Computed values

Within DFT-r2SCAN, a neutral Al vacancy in TiAlN2 (I-42d) (32-atom cell, from the pure elements) is found to have an energy of formation of 1.72 eV.

MoNbSi (No. 62) was studied in DFT-PBEsol, where its θD from elastic constants equals 482.5 K.

Within AM05, Si8C7Ge (Pmm2) is found to have a DOS within ~0.4 eV of EF of 0.068 states/eV per atom.

Within DFT-HSE06, AuCs2Br7 (No. 139) is found to have a formation energy per atom of -0.98 eV atom⁻¹.

Ge2Te3S (C2) was studied in DFT-PBEsol, where its Hill-averaged shear modulus GH equals 11.45 GPa, its modulus of elasticity (Hill average) equals 28.75 GPa, its highest zone-center phonon frequency of the computed cell equals 346.3 cm^-1, its formation energy referenced to the I-42d phases of GeS2 and GeTe2 equals 6.952 meV per atom, its Hill-averaged Poisson ratio equals 0.256 and its polycrystalline longitudinal sound velocity equals 2.582 km/s.

Within BLYP, an AlZnLa(110) slab (No. 12) (film thickness 3.9 Å) is found to have a calculated bandgap of 0.00 eV.

Within DFT (LDA), a film, in (001) orientation, of RhLa3Se2 (slab thickness of about 9 Å, indexed in the ordered cell, Se atoms nearest the surface replaced with S) is found to have a vacuum work function of 2.76 eV.

Mo7Ta (No. 166) was studied in EAM (force field), where its bulk modulus K equals 259 GPa.

Within DFT-HSE06, Ta replacing Ti (Ta(Ti)) in TiScSi (No. 129) (1 out of 8) is found to have a DOS within ~0.4 eV of EF of 0.488 states/eV per atom.

Ag8Au3 (No. 12) was studied in EAM (force field), where its wavenumber of the lowest-lying optical phonon at the Brillouin zone centre (negative if imaginary) equals 46.12 cm^-1.

Ga5PAs3Sb (Imm2) was studied in HSE03, where its calculated bandgap equals 0.95 eV.

Within DFT-r2SCAN, the (100) surface of Rb2AgNbS4 (Fddd) (7.3 Å film) is found to have a surface formation energy of 1.01 J m-2.

Zn replacing Pd (Zn(Pd)) in Cu4Pd3 (No. 148) (x_Zn = 16.7%) was studied in MS-B86bl (remark: doubtful: the average over energy may be far from the value at the Fermi level itself, and can even change the other way), where its DOS within ~0.4 eV of EF equals 0.422 states/eV per atom.

Mg replacing Fe (Mg(Fe)) in Fe2Cs4O5 (No. 15) (1 out of 8) was studied in DFT-PBEsol (remark: not the ground state), where its ΔE_sub equals -2.43 eV.

double perovskite LaMgNaTeO6 was studied in DFT-r2SCAN, where its photon energy at which the absorption coefficient reaches 10 μm⁻¹ equals 4.889 eV, its reflectivity at 589 nm equals 10.33 %, its refractive index at a wavelength of 589 nm equals 1.947, its extinction coefficient k at 589 nm equals 0.000, its refractive index at a wavelength of 193 nm equals 2.109 and its extinction coefficient k at 193 nm equals 0.422.

Al replacing In (Al(In)) (site 2 of 4) in Ga3In5Ba2 (No. 21) (1 out of 15) was studied in DFT-HSE06, where its ΔE_sub equals 0.30 eV.

Cd replacing Ga (Cd(Ga)) (site 3 of 3) in Ga3Cu4ScO8 (No. 10) (1 out of 6) was studied in HSEsol, where its calculated maximum gap around the Fermi energy equals 1.839 eV, its calculated E_LUMO − E_HOMO equals 0.000 eV, its cell spin magnetic moment equals 1 Bohr magnetons and its largest atomic spin magnetic moment equals 0.280 Bohr magnetons.

Within DFT-r2SCAN, a film, in (001) orientation, of Sn2Sr5 (~8 Å thick, outermost Sn replaced by Pb) is found to have a VBM depth below vacuum of 2.94 eV.

Within DFT-HSE06, a neutral missing La atom (V(La)) in Ti2LaSrO6 (No. 121) (vs. pure elements, 40 atoms/cell) (remark: doubtful: it includes the strain energy of another functional's geometry) is found to have an energy of formation of 2.34 eV.

A neutral Cu-on-Ti antisite (Cu(Ti)) (site 2 of 3) in Al4CuTi5 (No. 123) (40 atoms/cell) was studied in DFT-r2SCAN, where its average outward displacement of the defect's nearest neighbors equals -0.039 Å and its largest displacement magnitude among host-lattice atoms equals 0.109 Å.

CuInGe2O6 (R3) was studied in v2-sregTM, where its DOS within ~0.4 eV of EF equals 0.685 states/eV per atom.

Within DFT-r2SCAN, a film, in (001) orientation, of WTa2 (thickness ≈ 10 Å) is found to have a calculated bandgap of 0.00 eV.

Fe replacing Zn (Fe(Zn)) (site 2 of 3) in Zn3HgSe2Te2 (No. 160) (1 out of 12) was studied in DFT-r2SCAN, where its largest atomic spin magnetic moment equals 3.392 Bohr magnetons.

1T-CrTe2 (No. 164) was studied in MACE-MPA-0 (machine-learned potential) (remark: doubtful: it includes the strain energy of another functional's geometry), where its formation energy per atom equals -0.21 eV atom⁻¹.

A neutral missing I atom (V(I)) (site 1 of 6) in AlInI4 (No. 11) (24 atoms/cell) was studied in r2SCAN+rVV10, where its average outward displacement of the defect's nearest neighbors equals -0.251 Å and its largest displacement magnitude among host-lattice atoms equals 0.965 Å.

Within DFT-r2SCAN, Cl replacing Te (Cl(Te)) (next to 6 Te) in PbTe3 (No. 129) (1 out of 24) is found to have a unit-cell edge length a of 4.554 Å, a c-axis length of 12.90 Å, an average distance from the dopant site to its 6 nearest neighbors of 3.338 Å and a relative change in mean atomic volume of -0.780 %.

Al4NiRh2Ir (No. 166) was studied in DFT-r2SCAN, where its formation energy per atom equals -0.97 eV atom⁻¹.

Within DFT-r2SCAN, Al replacing Ge (Al(Ge)) (next to 1 Ge, 4 Si, 1 V and 4 W) in W2VGe3Si3 (No. 107) (1 out of 12) is found to have a unit-cell edge length a of 3.240 Å, a c-axis length of 23.98 Å, an average distance from the dopant site to its 10 nearest neighbors of 2.664 Å and a relative change in mean atomic volume of 0.006 %.

Within v2-sregTM, Sn replacing Ga (Sn(Ga)) in GaTi4GeN2 (No. 187) (1 out of 4) is found to have a DOS within ~0.4 eV of EF of 0.504 states/eV per atom.

CdCuAgGeSe4 (No. 5) was studied in MACE-MPA-0 (machine-learned potential), where its atomic volume equals 25.6 Å³ per atom.

Within DFT-r2SCAN, a neutral Y vacancy (next to 12 Ni and 4 Y) in Y3HfNi8 (R3m) (36-atom cell) is found to have an average outward displacement of the defect's nearest neighbors of -0.065 Å and a largest displacement magnitude among host-lattice atoms of 0.690 Å.

an Yb2OS2(010) slab (No. 14) (film thickness 13.4 Å) was studied in DFT-HSE06 (remark: doubtful: it includes the strain energy of another functional's geometry), where its surface formation energy equals 1.18 J m-2.